- Al at the coincidence interface of Cu(111) with two sheets of 2H-MoS2, A = 1.04 nm² per solute, coincidence lattice of 19:12 surface meshes, azimuthal rotation 6.6°, MoS2 strained by -0.2% and -0.2%: rev-vdW-DF2 (remark: not checked against measurements; an idealized interface, with no sites tried inside the MoS2) E_seg at the most favorable segregation site, relative to a substitutional site in bulk Cu (negative if bound) 0.07 eV
- platinum at the coincidence-lattice interface of copper (111) with the titanium-terminated (111) face of TiN, A = 0.66 nm² per solute, coincidence lattice of 4:3 surface meshes, azimuthal rotation 30°, TiN strained by -2.4% and -2.4%: r²SCAN (remark: not checked against measurements; an idealized interface, with no sites tried inside the TiN) E_seg at the most favorable segregation site, relative to a substitutional site in bulk Cu (negative if bound) -0.48 eV
- Bi at the Σ11 (332)[1-10] symmetric tilt grain boundary in fcc Cu, substituting on the most open Cu site, one solute atom per 1.20 nm²: r²SCAN (remark: this method missed its lab check) segregation energy ΔE_seg from a bulk Cu substitutional site (negative if bound) -1.13 eV
- Au at the Cu(111)/TaN(0001) coincidence interface with Ta-terminated WC-type TaN, A = 0.66 nm² per solute, coincidence lattice of 4:3 surface meshes, azimuthal rotation 30°, TaN strained by -0.6% and -0.6%: RPBE (remark: not checked against measurements; an idealized interface, with no sites tried inside the TaN) E_seg at the most favorable segregation site, relative to a substitutional site in bulk Cu (negative if bound) -0.10 eV
- F atom at the Cu/Ta2N coincidence interface with Cu(111) parallel to Ta-terminated trigonal Ta2N(0001), lowest-energy interstitial site, 1 solute per 0.72 nm², 13:9 surface-cell coincidence, twist 13.9°, Ta2N strain -1.2% and -1.2%: r²SCAN (remark: not checked against measurements; an idealized interface, with no sites tried inside the Ta2N) segregation energy ΔE_seg from a bulk Cu substitutional site (negative if bound) -0.99 eV
- Si at the coincidence interface of Cu(111) with Al-terminated wurtzite AlN(0001), substituting on the most open Cu site, one solute atom per 0.72 nm², matched at 13:9 surface cells, rotated by 13.9°, AlN strained by -2.2% and -2.2%: r²SCAN (remark: not checked against measurements; an idealized interface, with no sites tried inside the AlN) segregation energy ΔE_seg from a bulk Cu substitutional site (negative if bound) -0.06 eV